Computed values

| Compound | Symmetry | Functional | Enthalpy of mixing ΔH<sub>mix</sub> from the C2/c end members HgO and CdO [meV per atom] |
|---|---|---|---|
| Hg<sub>5</sub>CdO<sub>6</sub> | P-1 | r2SCAN+D3(BJ) | 17.69 |